Calculated properties

At the PBEsol+D3(BJ) level, a Cl substitutional on S (5-fold site) in LaAuS2 in Pbcm (site fraction 1/16) (remark: doubtful: it includes the strain energy of another functional's geometry) shows a substitution energy of 0.27 eV. At the r2SCAN meta-GGA level, the (100) surface of Au2Ag3In2 in C2/m (9.6 Å film) shows a surface energy of 0.77 J/m².